Ta2PtNiSi4 (Pm, monoclinic) by MS2 (remark: doubtful: it includes the strain energy of another functional's geometry) -> formation energy per atom -0.31 eV atom⁻¹
Cr2O3 (R-3c) by WC -> magnetization M 0.00 μB/atom
AgBiF4 (R-3m), on the lattice of NaBiF4 by r2SCAN+D3(BJ) -> electron effective mass 0.78 m_0
Mg2SnS3 (Immm, orthorhombic) by MACE-MPA-0+D3(BJ) (machine-learned potential) -> formation energy per atom -1.15 eV atom⁻¹
rock-salt NiO by RPBE (remark: not the ground state) -> mean density of states in a window of roughly ±0.2 eV centred on EF 0.352 states/eV per atom, average band velocity magnitude at EF 2.405 10⁵ m/s, spin polarization ratio near the Fermi energy 14.78 %, maximum local spin moment 1.564 μB; vs lab value: ordered moment 1.81 μB (for Ni, neutron diffraction)
YSc4N5 (R-3m, rhombohedral), biaxial ε∥ = -4.5%, (0001) plane by PET-OMAD-S (machine-learned potential) -> E_strained − E_unstrained 72.49 meV/atom, average in-plane stress (σxx + σyy)/2 (tensile > 0) -23.20 GPa
HfNbC2 (P4/mmm, tetragonal) by LDA+SOC -> calculated band gap Eg 0.00 eV
ordered Cd0.5Zn0.5Te (P3m1, trigonal), biaxial ε∥ = +1.5%, (0001) plane by PBE -> (0001) out-of-plane strain -0.879 %